{"formula": "niobium germanide Nb8Ge", "sg": "Fmmm", "xc": "HSE06 hybrid DFT", "density of states within about 0.4 eV of the Fermi level [states/eV per atom]": 0.765}
{"formula": "GaAl4PSb4", "sg": "Imm2", "xc": "GGA-PBEsol", "volume [Å³/atom]": 27}
{"formula": "barium strontium hafnium oxide Ba2SrHf2O7", "sg": "I4/mmm", "case": "La incorporated on the Ba sublattice, 1 out of 4", "xc": "HSE06 hybrid DFT", "calculated gap between filled and empty levels [eV]": 0.000}
{"formula": "Rh4Pt5 intermetallic", "case": "(110) slab, slab thickness ca. 12 Å, Miller indices {100} in the underlying cubic lattice, Pd substitution at the outermost Pt positions", "xc": "GGA-PBEsol", "density of states within about 0.2 eV of the Fermi level [states/eV per atom]": 1.952}
{"formula": "hafnium vanadium carbide Hf3VC4", "sg": "Pm-3m", "case": "Y incorporated on the Hf sublattice, 1 out of 12", "xc": "HISS", "density of states within about 0.4 eV of the Fermi level [states/eV per atom]": 0.201}
{"formula": "cesium lead fluoride CsPb2F5", "sg": "I4/mmm", "xc": "r2SCAN meta-GGA", "lattice constant a [Å]": 4.731, "lattice constant c [Å]": 13.85}
{"formula": "LaRh6Si3Sb", "sg": "P-6m2", "case": "Ge incorporated on the Si sublattice, 1 out of 9", "xc": "HSEsol", "density of states within about 0.4 eV of the Fermi level [states/eV per atom]": 0.283}
{"formula": "iridium platinum germanide Ir2PtGe4", "sg": "C2/m", "xc": "r2SCAN meta-GGA", "volume [Å³/atom]": 18}
{"formula": "HgZn2S2Se", "sg": "R3m", "case": "neutral Zn antisite on the Hg site, 24-atom simulation cell, with respect to the elemental phases", "xc": "r2SCAN meta-GGA", "defect formation energy [eV]": -1.5}
{"formula": "cadmium zinc sulfide Cd2ZnS3", "sg": "Cm", "case": "As incorporated on the S sublattice (site 5 of 6), 1 out of 18", "xc": "DD-PBE0", "calculated widest gap near the Fermi level [eV]": 1.152, "net spin moment of the cell [μB]": 1, "largest spin moment on one atom [μB]": 0.315}
{"formula": "Ti3CoZn2 intermetallic", "sg": "P4/mmm", "xc": "GGA-PBEsol", "elastic constant C33 [GPa]": 161.4, "elastic constant C44 [GPa]": 30.81, "Poisson's ratio (Hill average)": 0.386, "longitudinal speed of sound in a polycrystal [km/s]": 5.420, "transverse speed of sound in a polycrystal [km/s]": 2.338, "elastic Debye temperature [K]": 325.4}
{"formula": "Mo4Ni3", "sg": "Cmmm", "xc": "optB88-vdW", "density of states within about 0.4 eV of the Fermi level [states/eV per atom]": 1.133}
{"formula": "HfRuGe", "sg": "Cc", "case": "Bi substituting for Ge (next to 3 Hf and 6 Ru), 1 in 12", "xc": "BEEF-vdW", "density of states within about 0.4 eV of the Fermi level [states/eV per atom]": 0.381}
{"formula": "Fe3Pt intermetallic", "sg": "R-3m", "case": "(0001) facet, d_slab = 5.2 Å", "xc": "r2SCAN meta-GGA", "density of states within about 0.2 eV of the Fermi level [states/eV per atom]": 0.629, "spin polarisation near the Fermi level [%]": -49.31, "largest spin moment on one atom [μB]": 3.109}
{"formula": "RuAuZn2", "sg": "P4/mmm", "case": "neutral Ru-on-Au antisite, 32-atom cell, from the pure elements", "xc": "HSE06 hybrid DFT", "remark": "doubtful: it includes the strain energy of another functional's geometry", "defect formation energy [eV]": 2.2}
{"formula": "gallium aluminum nitride Ga2Al3N5", "sg": "C2/m", "case": "neutral interstitial O, 40-atom simulation cell, with respect to the elemental phases", "xc": "r2SCAN meta-GGA", "defect formation energy [eV]": 1.7}
{"formula": "yttrium tungsten nitride YWN3", "sg": "Pm", "case": "Si incorporated on the N sublattice (site 2 of 3), 1 out of 21", "xc": "HSE06 hybrid DFT", "calculated widest gap near the Fermi level [eV]": 0.569, "calculated gap between filled and empty levels [eV]": 0.000}
{"formula": "V4Mo5 intermetallic", "sg": "C2/m", "case": "neutral Mo-site vacancy (site 2 of 3), vanadium-rich, 36 atoms/cell", "xc": "GGA-PBEsol", "defect formation energy [eV]": 3.7}
{"formula": "CuPbF6", "sg": "R-3", "xc": "DFT-LDA", "net moment [μB/atom]": 0.1}
{"formula": "CaMgP2Se6", "sg": "R3", "case": "two-dimensional crystal, number of layers: 3", "xc": "MGGAC", "electron affinity [eV]": 3.9}
{"formula": "Sc4C2SbTe", "sg": "P-6m2", "case": "neutral Sb antisite on the Sc site (site 2 of 2), supercell size: 32 atoms", "xc": "r2SCAN meta-GGA", "mean outward shift of the defect site's first shell of neighbours [Å]": 0.070, "largest shift of a host atom [Å]": 0.131}
{"formula": "titanium zinc antimonide Ti5ZnSb2", "sg": "I4/mcm", "case": "(101) facet, d_slab = 11.4 Å", "xc": "r2SCAN meta-GGA", "density of states within about 0.2 eV of the Fermi level [states/eV per atom]": 0.938}
{"formula": "tin tungsten molybdenum sulfide SnWMoS6", "case": "neutral Sn antisite on the S site (next to 2 Mo and 1 W) in a sheet, supercell size: 27 atoms", "xc": "HSE06 hybrid DFT", "calculated widest gap near the Fermi level [eV]": 0.253, "calculated gap between filled and empty levels [eV]": 0.000}
{"formula": "Fr2LiAlF6", "sg": "P-3m1", "case": "neutral F vacancy, 30-atom cell", "xc": "GGA-PBEsol", "net spin moment of the cell [μB]": 1, "largest spin moment on one atom [μB]": 0.056}
{"formula": "MgY2Zn3 intermetallic", "sg": "P-3m1", "case": "La incorporated on the Y sublattice (site 3 of 3), 1 out of 12", "xc": "HSE06 hybrid DFT", "density of states within about 0.4 eV of the Fermi level [states/eV per atom]": 0.417}
{"formula": "MgZn6Se5Te2", "sg": "R3m", "case": "Sb incorporated on the Zn sublattice (site 2 of 6), 1 out of 18", "xc": "r2SCAN meta-GGA", "substitution energy [eV]": 2.7}
{"formula": "hafnium copper silicide HfCu2Si2", "sg": "I4/mmm", "case": "(100) facet, d_slab = 7.4 Å", "xc": "r2SCAN meta-GGA", "work function [eV]": 4.8}
{"formula": "MnCoPtZn intermetallic", "sg": "F-43m", "case": "Au incorporated on the Co sublattice, 1 out of 8", "xc": "GGA-PBEsol", "remark": "doubtful", "net spin moment of the cell [μB]": 35.32}
{"formula": "titanium platinum selenide Ti2Pt3Se10", "sg": "C2/m", "case": "two-dimensional crystal, number of layers: 2", "xc": "HSE06+D3(BJ)", "calculated smallest direct gap [eV]": 0.717}
{"formula": "FePtPdNi intermetallic", "sg": "I-4m2", "case": "(100) facet, d_slab = 3.8 Å", "xc": "PET-OMat-S (machine-learned potential)", "surface energy [J/m2]": 1.9}
{"formula": "Pb5STe4", "sg": "C2/m", "xc": "GAM", "remark": "doubtful", "hole mass (harmonic mean over directions) [m_e]": 0.150}
{"formula": "lanthanum cobalt palladium phosphide LaCoPdP2", "sg": "P4/nmm", "xc": "PET-OMat-S (machine-learned potential)", "shear modulus (Hill average) [GPa]": 66.46, "Young's modulus (Hill average) [GPa]": 171.2, "elastic constant C11 [GPa]": 211.5, "elastic constant C12 [GPa]": 88.82, "elastic constant C13 [GPa]": 96.52, "elastic constant C33 [GPa]": 223.3}